First-principles data

α-cristobalite SiO<sub>2</sub>(101) with a single-silanol density of 4.9 nm⁻², band of the bend of OH bonded to Si (the 2nd highest in wavenumber of 3 such; 2 modes per cell) at the reacting site after the step Si-O-H* + HfCl4 → Si-O-HfCl3* + HCl (earlier: SiCl4 binds at O-H and loses Cl as HCl, then H2O replaces the grafted group's Cl with OH, releasing HCl (three times)), 1.6 nm² cell
functional: r2SCAN+rVV10
remark: such values missed their lab check in r2SCAN+rVV10; the product may have lower forms
ω<sub>harm</sub> (intensity-weighted mean): 1028 cm⁻¹